We ran HSE06 with spin-orbit coupling on α-Bi2Te3 and found that its calculated bandgap energy is 0.1 eV. Measurements on it find a band gap of 0.15 eV (300 K). We ran r2SCAN+U on MnB2O4 in Ama2 and found that its maximum local magnetic moment is 4.27 μB and its magnetic energy difference ΔE = E_other − EFM (lowest-energy other order) is -6.7 meV per magnetic atom.